InAl4P2As3 (#8) was studied in SCAN+rVV10 (remark: doubtful), where its electron effective mass equals 0.32 m_e. Within LDA, Hf4ZrSe10 (#12) (remark: doubtful: the gap is so narrow that the bands may be inverted) is found to have an electron effective mass of 0.42 m_e. Within HISS+SOC, CaZnTeO5 (#15) is found to have an electron effective mass of 0.40 m_e. K2PbMoWO8 (#160) was studied in GAM (remark: doubtful), where its electron effective mass equals 1.80 m_e. Within r²SCAN, Zr3Ni4As2Sb2 (#121) is found to have an electron effective mass of 0.43 m_e. Mg3CdZn2Te3S3 (#6) was studied in r²SCAN, where its electron effective mass equals 0.20 m_e. Within r2SCAN+D3(BJ)-ATM, Rb2SnBr2Cl4 (#139) is found to have an electron effective mass of 0.44 m_e. Within HSE06, a 2D sheet of Mn2GeBr6 (#12) (1 layer) (remark: doubtful: the result may have an error that comes from the set-up or the analysis) is found to have an electron effective mass of 0.57 m_e. Within SOGGA, Ca2MnI6 (P-31m) (remark: doubtful) is found to have an electron effective mass of 2.33 m_e. Within r²SCAN, a 2D sheet of GaSF (#58) (3 layers) is found to have an electron effective mass of 0.33 m_e. Within GGA-PBEsol, In2Al2BAs2P3 (#8) is found to have an electron effective mass of 0.38 m_e. NaHCl2 (#58) was studied in LDA, where its electron effective mass equals 0.41 m_e. Within r2SCAN+rVV10, SrMn2F6 (P-31m) is found to have an electron effective mass of 0.54 m_e. Cd2Hg2SSe3 (Amm2) was studied in LAK, where its electron effective mass equals 0.05 m_e. Within r2SCAN+D3(BJ), Zr3S5Te (#157) is found to have an electron effective mass of 0.65 m_e. Sn4PtS3Se7 (#8) was studied in r2SCAN+rVV10 (remark: doubtful: differences from other cells or methods may come from unequal k-meshes, smearings or other settings), where its electron effective mass equals 0.64 m_e. Within sX-LDA, InGaAl4P6 (#1) (remark: doubtful) is found to have an electron effective mass of 0.32 m_e. Within r²SCAN, K4InGa3S8 (#1) is found to have an electron effective mass of 0.40 m_e. Within r2SCAN+SOC, Ba2PI (#166) is found to have an electron effective mass of 0.48 m_e. Within HISS+SOC, LiLuSTe (#156) is found to have an electron effective mass of 0.62 m_e. Within GGA-PBEsol, Y4Ag4Se3STe4 (#8) (remark: doubtful) is found to have an electron effective mass of 0.64 m_e. Within LDA, Sr4SeTe3 (#65) (remark: doubtful) is found to have an electron effective mass of 0.36 m_e. Within TASK, Al2S2Se (#12) is found to have an electron effective mass of 0.61 m_e. Within rVV10, Ca2In2S5 (P-3m1) is found to have an electron effective mass of 0.17 m_e. KSrBr3 (#63) was studied in r2SCAN+rVV10, where its electron effective mass equals 0.36 m_e. Within HISS+SOC, Pb3SnS3Se (#160) (remark: doubtful: the gap is so narrow that the bands may be inverted) is found to have an electron effective mass of 0.08 m_e. Within GGA-PBEsol, ThTlAuS3 (#63) is found to have an electron effective mass of 0.53 m_e. Within GGA-PBEsol, Cs2KMoCl6 (#225) is found to have an electron effective mass of 1.77 m_e. Within mBJ, 9R-BaGeO3 (#166) is found to have an electron effective mass of 0.41 m_e. BiSbS4 (#8) was studied in r2SCAN+D3(BJ), where its electron effective mass equals 0.53 m_e. Within r²SCAN, Li4TaNbV2S8 (#44) (remark: doubtful: the gap is so narrow that the bands may be inverted) is found to have an electron effective mass of 0.86 m_e. W3Se4STe (#8) was studied in r2SCAN+D3(BJ) (remark: doubtful), where its electron effective mass equals 0.51 m_e.